(110) Sr3UN4 surface (Fmm2) | DFT (r2SCAN) | E_surf: 1.33 J/m2
(120) ordered Mg0.75Zn0.25S surface (Pmn21) | DFT (r2SCAN) | E_surf: 0.58 J/m2
(110) Zr3SnO8 surface (I-42m) | r2SCAN+rVV10 | E_surf: 1.91 J/m2
(110) CuAl2-type dichromium boride surface, spin polarisation off | DFT (r2SCAN) | E_surf: 4.12 J/m2
(131) La3InTe6 surface (Cmc21) | r2SCAN+rVV10 | E_surf: 0.56 J/m2
(011) KSbS2 surface (P21/c) | r2SCAN+rVV10 | E_surf: 0.27 J/m2
(013) La3Mn4Sn4 surface (Immm) | DFT (r2SCAN) | E_surf: 1.04 J/m2
(001) ordered Ge0.25Si0.75 surface (P-4m2) | DFT (r2SCAN) (remark: may be polar) | E_surf: 1.35 J/m2
(010) Y2FeCrO6 surface (P21/c) | r2SCAN+U | E_surf: 1.55 J/m2
(10-1) K4Fe2O5 surface (P21/c) | DFT (r2SCAN) (remark: perhaps lowered by a distortion) | E_surf: 0.49 J/m2
cubic SrSnO3 (Pm-3m), (100) surface | DFT (r2SCAN) | E_surf: 1.26 J/m2
Th2Hg (I4/mcm), (312) surface | r2SCAN+rVV10 | E_surf: 1.36 J/m2
(101) TiWB3 surface (Cmcm) | DFT (r2SCAN) | E_surf: 2.89 J/m2
(111) Sc4OsPt3 surface (P4/mmm) | DFT (r2SCAN) | E_surf: 1.75 J/m2
(411) RuRh8 surface (I4/mmm) | DFT (r2SCAN) | E_surf: 2.58 J/m2
(001) YTeBr surface (Pmmn) | r2SCAN+rVV10 | E_surf: 0.11 J/m2